{"compound": "delafossite AgScO2", "space_group": "R-3m", "method": "r2SCAN with the gap of HSE06, with independent particles", "extinction coefficient k of the film at 193 nm": 1.12, "Re(ñ) of the film at 193 nm": 2.07}
{"compound": "LiSc4Al3", "space_group": "Im-3m", "method": "r2SCAN", "compression modulus [GPa]": 72}
{"compound": "Ti3SnO8", "space_group": "Cmmm, No. 65", "method": "r2SCAN+rVV10", "volume [Å³/atom]": 11}
{"compound": "Sc5Pt4Ge6", "space_group": "Immm, No. 71", "method": "r2SCAN", "ΔHf [eV/atom]": -1.0}
{"compound": "Mn3WO6", "space_group": "R-3, No. 148", "method": "r2SCAN+U", "stabilisation energy of non-collinear magnetic order with respect to the lowest-energy collinear order [meV per magnetic atom]": 0.8, "noncollinear stabilization energy with the crystal structure held fixed [meV per magnetic atom]": 1.0, "energy gain of noncoplanar order over the lowest coplanar or collinear state [meV per magnetic atom]": 0.0, "energy gain of the lowest magnetic state found (collinear or noncollinear) over the trial's own order [meV per magnetic atom]": 1.5, "∠(Si, Sj) for the closest spins that are neither parallel nor antiparallel [deg]": 120, "net moment per magnetic atom from an unconstrained noncollinear calculation [μB]": 0.00}
{"compound": "Fe3Al2", "space_group": "Fdd2, No. 43", "method": "PBEsol", "average transport spin polarization P (phonon scattering only) [%]": 72, "maximum current spin polarization in any direction (electron–phonon scattering only) [%]": 84, "unsigned mean current spin polarisation with phonon scattering alone [%]": 72, "lowest principal resistivity ρ_min at 300 K (phonon scattering only) [micro-ohm cm]": 29.54}
{"compound": "PbSnO3", "space_group": "R-3", "method": "phonons at Γ and the response to a field (r2SCAN+rVV10)", "static dielectric constant used in AMSET": 11.4, "effective polar optical phonon energy [meV]": 53}
{"compound": "Bi14MoO24", "space_group": "P1, No. 1", "method": "r2SCANh", "optical permittivity ε_opt": 4.86, "frequency of the softest optical mode at the Brillouin-zone center [1/cm]": 23, "highest Γ-point phonon frequency including LO–TO splitting [1/cm]": 921}
{"compound": "Sc4NiGe8", "space_group": "Pmm2", "method": "PBEsol", "volume [Å³/atom]": 17}
{"compound": "orthorhombic GeSe", "method": "r2SCAN+rVV10", "ρ_calc [g/cm³]": 5.32, "energy above the convex hull of competing phases [meV atom⁻¹]": 29, "energy of cohesion [eV/atom]": 3.59, "experiment": "density 5.52 g/cm³ (orthorhombic), cohesive energy 642 kJ/mol, or 3.33 eV per atom (heats of formation)"}
{"compound": "(111) Th5Rh2 surface", "space_group": "C2/c, No. 15", "method": "r2SCAN", "surface energy σ [J/m^2]": 1.3}
{"compound": "Li4FeSbO6", "space_group": "C2, No. 5", "method": "r2SCAN+U", "calculated band gap Eg [eV]": 2.8}
{"compound": "HgZn2Se3", "space_group": "Cc, No. 9", "method": "r2SCANh", "calculated direct band gap [eV]": 1.42, "calculated band gap including spin-orbit coupling [eV]": 1.30, "ρ_calc [g/cm³]": 6.38, "energy above the convex hull of competing phases [meV atom⁻¹]": 8}
{"compound": "B2 GdAl", "method": "r2SCAN", "modulus of rigidity [GPa]": 35, "Young's modulus (Y) [GPa]": 89}
{"compound": "CaTbRuH6", "space_group": "F-43m, No. 216", "method": "HSE06", "ρ_calc [g/cm³]": 5.62, "energy above the convex hull of competing phases [meV atom⁻¹]": 47}
{"compound": "SrZnH4", "space_group": "I41/a, No. 88", "method": "r2SCAN", "ρ_calc [g/cm³]": 3.50, "energy above the convex hull of competing phases [meV atom⁻¹]": 41, "energy of cohesion [eV/atom]": 2.48}
{"compound": "Tl2In17", "space_group": "R-3m, No. 166", "method": "r2SCAN", "ρ_calc [g/cm³]": 7.35, "energy of cohesion [eV/atom]": 2.34, "D(EF) [per eV per atom]": 0.47}
{"compound": "LaBi", "space_group": "Fm-3m, No. 225", "method": "r2SCAN", "ρ_calc [g/cm³]": 7.82, "energy above the convex hull of competing phases [meV atom⁻¹]": -269, "energy of cohesion [eV/atom]": 4.42, "D(EF) [per eV per atom]": 0.07}
{"compound": "MgF2", "space_group": "Pa-3, No. 205", "method": "r2SCAN", "modulus of rigidity [GPa]": 63, "Young's modulus (Y) [GPa]": 160, "experiment": "MgF2 (P42/mnm): shear modulus 53.9 GPa, Young's modulus 110 GPa"}
{"compound": "(001) Ti5NbMn4 surface", "space_group": "P4/mmm, No. 123", "method": "r2SCAN", "surface energy σ [J/m^2]": 1.8}
{"compound": "erniggliite (Tl2SnAs2S6)", "method": "r2SCAN+rVV10", "ρ_calc [g/cm³]": 5.22, "energy above the convex hull of competing phases [meV atom⁻¹]": -18, "energy of cohesion [eV/atom]": 3.36, "experiment": "density 5.24 g/cm³ (erniggliite, X-ray density)"}
{"compound": "Ti6In2O", "space_group": "C2/m", "method": "r2SCAN, with independent particles", "extinction coefficient k of the film at 248 nm": 2.13, "Re(ñ) of the film at 248 nm": 1.92}
{"compound": "Ba2GdMoO6", "space_group": "C2/m, No. 12", "method": "r2SCAN+U", "ρ_calc [g/cm³]": 6.83, "energy above the convex hull of competing phases [meV atom⁻¹]": -18}
{"compound": "Ca2Ge", "space_group": "Pnma", "method": "r2SCAN", "ΔHf [eV/atom]": -0.7}